ωB97X-D3(BJ) gives the product complex of the gas-phase ligand exchange Ti(N(CH3)2)3Cp + BH3 → TiH(N(CH3)2)2Cp + BH2N(CH3)2 (singlet) a scissile Ti–N bond distance of 2.22 angstrom, a titanium-nitrogen bond order from Mayer analysis for the bond that the reaction breaks of 0.45, a scissile B–H bond distance of 3.65 angstrom, a boron-hydrogen bond order from Mayer analysis for the bond that the reaction breaks of 0.00, a Ti–H separation for the bond created by the reaction of 1.67 angstrom and a MBO(Ti–H) for the bond formed during the reaction of 0.91.

ωB97X-D3(BJ) predicts that an intermediate of the gas-phase ligand exchange Ti(N(CH3)2)4 + BH3 → TiH(N(CH3)2)3 + BH2N(CH3)2 (S = 0, new bonds formed and old bonds not yet broken) has a scissile Ti–N bond distance of 2.15 angstrom, a titanium-nitrogen bond order from Mayer analysis for the bond that the reaction breaks of 0.41, a scissile B–H bond distance of 1.25 angstrom, a boron-hydrogen bond order from Mayer analysis for the bond that the reaction breaks of 0.76, a Ti–H separation for the bond created by the reaction of 2.11 angstrom and a MBO(Ti–H) for the bond formed during the reaction of 0.16.

ωB97X-D3(BJ) predicts that the protonolysis channel of the gas-phase TiCl4 + (CH3)2NNH2 reaction leading to Ti(CH3N(CH3)NH)Cl3 + HCl has a Ti-N distance (new bond, first product) of 1.83 angstrom, a Mayer bond order of the first product's new titanium–nitrogen bond of 1.42, a charge on Ti in the first product from Hirshfeld population analysis of 0.41 e, an interatomic distance R(H-Cl) of the newly created bond in the second product of 1.28 angstrom and a Mayer bond order of the new H-Cl bond in the second product of 0.99.

B3LYP-D4/C-PCM predicts that the third transition state in the aqueous cleavage of the Ti-N bond of Ti(NH2)3-NHTi(NH2)3 (a cluster model of a nitrogen-rich nitride of Ti) by H2O2 (keeping its O-O bond) (3 further explicit waters, etchant at 1 mol/L, a path on which the metal first binds the new group; at this point: Ti-N breaks) has a Ti–N distance to the leaving group of 2.787 angstrom and an imaginary frequency magnitude of 121 1/cm.

PBE0-D3(BJ) gives gaseous Ti(NMe2)3(OiPr) a r(Ti-N) between the central atom and the ligand of 1.899 angstrom, a r(Ti-O) between the central atom and the ligand of 1.805 angstrom, an IAO atomic charge at the Ti center of 1.35 e and an atoms-in-molecules (AIM) charge of the central Ti atom of 2.16 e.

B3LYP-D4/C-PCM gives the second intermediate in the aqueous cleavage of the Ti-N bond of Ti(NH2)3-NHTi(NH2)3 (a cluster model of a nitrogen-rich nitride of Ti) by HF with H3O⁺ (3 further explicit waters, etchant at 1 mol/L, its parts already together, a path on which the metal first binds the new group; at this point: with the bond whole and a new group other than water on the metal) a Ti–N distance to the leaving group of 2.128 angstrom.

ωB97X-D3(BJ) gives the gas-phase protolysis TiCl4 + (CH3)3CNH2 → Ti((CH3)3CNH)Cl3 + HCl a Ti-N distance (new bond, first product) of 1.82 angstrom, a Mayer bond order of the first product's new titanium–nitrogen bond of 1.28, a charge on Ti in the first product from Hirshfeld population analysis of 0.44 e, an interatomic distance R(H-Cl) of the newly created bond in the second product of 1.28 angstrom and a Mayer bond order of the new H-Cl bond in the second product of 0.99.

PBE0-D3(BJ) predicts that gaseous Ti(NMe2)3(OEt) has a r(Ti-N) between the central atom and the ligand of 1.891 angstrom, a r(Ti-O) between the central atom and the ligand of 1.810 angstrom, an IAO atomic charge at the Ti center of 1.35 e and an atoms-in-molecules (AIM) charge of the central Ti atom of 2.16 e.

ωB97X-D3(BJ) predicts that the gas-phase ligand exchange TiBr4 + SiH3N(CH3)2 → Ti(N(CH3)2)Br3 + SiH3Br has a Ti-N distance (new bond, first product) of 1.81 angstrom, a Mayer bond order of the first product's new titanium–nitrogen bond of 1.26, a charge on Ti in the first product from Hirshfeld population analysis of 0.36 e, an interatomic distance R(Si-Br) of the newly created bond in the second product of 2.21 angstrom, a Mayer bond order of the new Si-Br bond in the second product of 1.13 and a Hirshfeld atomic charge of Si in the second reaction product of 0.31 e.

B3LYP-D4/C-PCM predicts that the third transition state in the aqueous cleavage of the Ti-N bond of Ti(OH)3-NH2 (a cluster model of the oxidised surface of a nitride of Ti) by H3PO4 (3 further explicit waters, etchant at 1 mol/L, a path on which the metal first binds the new group; at this point: Ti-N breaks and H transfer) has a Ti–N distance to the leaving group of 3.001 angstrom and an imaginary frequency magnitude of 203 1/cm.

ωB97X-D3(BJ) predicts that the transition state of the gas-phase ligand exchange Ti(N(CH3)2)3Cp + BH3 → TiH(N(CH3)2)2Cp + BH2N(CH3)2 (2-step reaction in the singlet state, step 2) has a scissile Ti–N bond distance of 3.23 angstrom, a titanium-nitrogen bond order from Mayer analysis for the bond that the reaction breaks of 0.06, a scissile B–H bond distance of 1.47 angstrom, a boron-hydrogen bond order from Mayer analysis for the bond that the reaction breaks of 0.40, a Ti–H separation for the bond created by the reaction of 1.76 angstrom and a MBO(Ti–H) for the bond formed during the reaction of 0.56.

B3LYP-D4/C-PCM gives the second intermediate in the aqueous cleavage of the Ti-N bond of Ti(OH)3-NH2 (a cluster model of the oxidised surface of a nitride of Ti) by H2O2 (keeping its O-O bond) (3 further explicit waters, etchant at 1 mol/L, a path on which the metal first binds the new group; at this point: with the bond whole and a new group other than water on the metal) a Ti–N distance to the leaving group of 2.217 angstrom.